Simulation summary

BaZrAl$_4$Si$_4$ (P2/m) by GGA-PBE => mean interatomic distance between silicon and its 4 nearest neighbouring atoms 2.541 Å
ordered HgSe$_{0.2}$Te$_{0.8}$ (Cm), (010) face, 9.1 Å thick by HSEsol => theoretical energy gap 1.22 eV
ordered Zn$_{0.25}$Cd$_{0.75}$Se$_{0.5}$Te$_{0.5}$ (P3m1), aluminum at the cadmium position (next to 4 Te), substitution level 1/12 by GGA-PBE => lattice parameter a 4.437 Å, lattice parameter c 14.67 Å, mean dopant–neighbour distance over the 4 closest atoms 2.668 Å, change in average atomic volume -0.441 %
LiMgPdSn-type VFeCoAl, (110) face, 6.0 Å thick by r²SCAN (remark: doubtful) => total magnetic moment per atom 0.36 Bohr magnetons per atom
corundum-type titanium sesquioxide (R$\bar{3}$c), (0001) face, 4.7 Å thick by LDA => vacuum work function 3.61 eV [experiment: Ti2O3 (R-3c): work function = 3.9 eV (single crystal, (10-12) face, UHV cleaved)]
W$_2$MoSi$_6$ (C2/m) by GGA-PBE => heat of formation -0.39 eV atom⁻¹
C$_2$Si (P3m1), (11$\bar{2}$0) face, 5.9 Å thick by r²SCAN => valence band maximum below the vacuum level 5.18 eV
W (Im-3m), (110) surface, 17.9 Å film by r²SCAN => density of electronic states g(E) within roughly 0.2 eV on either side of the Fermi level 0.540 states/eV per atom
AlIn$_5$Se$_6$, freestanding sheet by LAK (remark: doubtful: it includes the strain energy of another functional's geometry) => heat of formation -0.71 eV atom⁻¹
ordered In$_{0.5}$Ga$_{0.5}$S (Pmn2$_1$), (100) face, 7.5 Å thick by rev-vdW-DF2 => CBM depth below vacuum 4.55 eV
Hf$_2$Zr$_2$CN$_3$ (R3m), sulfur at the nitrogen position (next to 6 Zr), substitution level 1/12 by RPBE => density of electronic states g(E) within roughly 0.4 eV on either side of the Fermi level 0.264 states/eV per atom
Cd$_2$Zn$_4$S$_3$Te$_3$ (Cm), neutral cadmium vacancy (next to 2 S and 2 Te), 36-atom simulation cell, with respect to the elemental phases by PET-OMat-S+D3(BJ) (machine-learned potential) => defect formation enthalpy ΔH$_f$ 1.84 eV